Calculated properties

r2SCAN+rVV10 run on GaN(10-10) passivated with one NH2 group on every outermost Ga and one H atom on every outermost N, gain peak (mostly the antisymmetric C-H stretch of CH3 bonded to Si) in the infrared difference spectrum (after less before, reacting groups only, field normal to the surface, 20 cm-1 line width) of the step N-H* + SiMe3(NMe2) → N-SiMe3* + HNMe2, 1.0 nm² surface cell (remark: the product may have lower forms) finished: band position (harmonic approximation) = 3086 cm-1
rev-vdW-DF2 run on Rh(C2H4)2(C5H7O2) on C2H5-precovered Rh(111) (5.1 C2H5 per nm²), 1.57 nm² cell, acac: acetylacetonate (remark: this method missed its lab check on clean surfaces) finished: surface binding energy of the adsorbate, E_b (negative if bound) = -0.69 eV
r2SCAN meta-GGA run on Si at the Hf site near the interface of orthorhombic Hf0.5Zr0.5O2(100) on a-SiO2, distance into orthorhombic Hf0.5Zr0.5O2 from interface 1: 6.3 Å, site with 7 O bonds (remark: one site in one model; a metastable level in HSE06; the same calculation in HSE06 missed its lab check) finished: E_t − E_V (+1/0, o-Hf0.5Zr0.5O2) = 0.29 eV, E_t − E_V (0/-1, o-Hf0.5Zr0.5O2) = 4.27 eV, E_t − E_V (-1/-2, o-Hf0.5Zr0.5O2) = 4.22 eV
r2SCAN molecular dynamics run on AlN(0001), with NH2 on three in four of the top Al atoms and NH3 on the rest, one impact of a neutral 50 eV Ar atom, incident along the normal, on a line that passes 0.88 Å from H 0.5 Å above the top and 0.77 Å from H 0.3 Å above the top, slab at 0 K, depths below the host's highest atom, negative above it (remark: one trajectory, not a mean) finished: kinetic energy of the substrate at t = 250.6 fs = 12.50 eV, kinetic energy of the substrate at t = 290.9 fs = 15.50 eV
RPBE on rescaled r2SCAN geometries run on TaN (tantalum mononitride) (#189), B interstitial (B_i), a further low-energy defect structure, host N dislodged to an off-lattice position by B taking its site, 5 Ta and 1 N around the B atom, which lies 0.06 Å from the closest ideal N site (remark: not checked against measurements) finished: energy relative to r2SCAN's most stable site (B next to 1 N, host N displaced off the lattice sites), without zero-point energy = 0.04 eV
r2SCAN+rVV10 run on InMe3 adsorbed on TiN(111), with a full layer of F in the places of the next N, molecularly adsorbed at 1.08 per nm² (remark: an idealized termination) finished: net charge of the adsorbed species by Bader partitioning = 0.03 e, adsorbate-induced work function change = 0.20 eV
r2SCAN+rVV10 run on single Mg atom on free-standing monolayer 1H-MoTe2 with a single Mo vacancy, in its adsorbed configuration (remark: the spin state depends on the k-mesh) finished: Hirshfeld-partitioned spin magnetization on Mg = 0.02 μB, total spin moment M_tot = 2 μB
LC-ωPBE-D3(BJ)/SMD//B3LYP-D4 run on reaction S(O)2(OH)(OOH) + Si(SiH3)4 → H2SO4 + Si(SiH3)3(OSiH3) in aqueous solution, 1 mol dm⁻³ in pure water, undissociated forms, no explicit solvent (remark: checked against only a few measurements) finished: free energy of reaction ΔG_r (T = 25 °C) = -479.5 kJ/mol
r2SCAN meta-GGA run on amorphous Ga-Zn oxide (Ga:Zn = 5:1), Ga atom (bonded to 5 O; 3.62 Å from the defect) at an O vacancy holding one H (charge +1; as H on metal; the missing O was bonded to 3 Ga; nearest metals Ga at 1.6 Å, Ga at 1.9 Å, Ga at 3.0 Å, Ga at 3.2 Å and Ga at 3.6 Å) (remark: not checked against measurements; a learned potential made the glass; includes a lasting rearrangement of the glass; without the cell's charged background, about 0.2 eV higher per unit of positive charge; with the core hole its sign may differ) finished: Ga 1s binding energy shift without final-state effects, relative to the Ga average in the defect-free film = -0.06 eV, initial-state chemical shift of the Ga 1s XPS binding energy from the same atom's defect-free value = 0.48 eV
optB88-vdW//rev-vdW-DF2 run on CH3 adsorbed on Ru(0001) precovered with 1.3 dmbd per nm², 1.59 nm² cell, dmbd: 2,3-dimethylbutadiene (remark: the same calculation in rev-vdW-DF2 missed its lab check on clean surfaces; the clean surface's cell may differ in width) finished: coverage-induced change in adsorption energy from the clean surface (positive if weaker) = 0.13 eV
ωB97M-V//ωB97X-D3(BJ) run on gas-phase ligand exchange between NbBr5 and SiH(CH3)3 to form NbHBr4 and SiBr(CH3)3 finished: Eckart tunneling correction factor for the highest transition state at 100 °C = 1, Eckart tunneling correction factor for the highest transition state at 200 °C = 1, Eckart tunneling correction factor for the highest transition state at 300 °C = 1, Eckart tunneling correction factor for the highest transition state at 400 °C = 1
LDA on rescaled PBEsol geometries run on Co (cobalt metal) (#225), (335) surface, stepped surface with (111) terraces, unreconstructed (remark: not checked against measurements) finished: work function φ = 5.07 eV [experimental value: Co (fcc, Fm-3m): work function = 5 eV]
HSE06 hybrid DFT run on Ge4SeS3 (P-1), Cr on Ge's site, an ordered alloy, on the 2i site with 2 S + 1 Se neighbours at a mean 2.48 Å (remark: a charge may not be stable; this method missed its lab check on levels) finished: ZPL for capture of a valence-band hole (initial charge state -1) = 1.46 eV, Franck–Condon relaxation energy on hole trapping by the -1 charge state = 0.30 eV, mean energy of the phonons coupled to hole capture by a centre of charge -1 = 25 meV, Huang–Rhys factor (lower bound) for hole capture in the -1 charge state = 12.2, classical nonradiative hole-trapping barrier (defect charge -1 before capture) = 1.11 eV, photoluminescence peak energy for radiative recombination of a valence-band hole with the defect in charge state -1 = 1.16 eV
r2SCAN meta-GGA run on TaSi2 (tantalum disilicide) (#180), freestanding 0.47-nm-diameter nanowire oriented along the [0001] direction, wire stoichiometry Ta3Si5, 8 atoms in the 1D unit cell, temperature 300 K, axial current flow (remark: not checked against measurements; very sensitive to the Fermi level; another spin state competes) finished: ballistic Landauer conductance = 1.83 G₀, area-specific ballistic conductance G_bal/A = 0.804 ×10¹⁵ S/m², bulk-normalized ballistic conductance per area = 2.41, conductivity normalised by its bulk value at the same constant τ = 1.56
rev-vdW-DF2 run on subsurface interstitial F under the Mo(100) surface, the most weakly bound atom of an adsorbed layer of 10.1 F atoms/nm² (8 per cell), with the others left on the surface, most stable site 2.15 to 4.3 Å deep finished: smallest of the three fluorine vibration frequencies in the rigid-lattice approximation = 311 cm-1, intermediate frequency among the three frozen-host vibrational modes of the fluorine atom = 476 cm-1, frequency ν of the stiffest of the three localized F modes with the host held fixed = 517 cm-1
rev-vdW-DF2 run on bare Pt(111), ordered monolayer of the sulfonic acid C12H26O3S (R-SO3H → RSO3* + ½ H2, R = dodecyl), 4.28 molecules per nm², 2 per cell (remark: this kind of calculation missed its lab check; such tilts were far too large; includes a rearrangement of the surface) finished: mean polar angle of the tail axes w.r.t. the surface normal = 42 degrees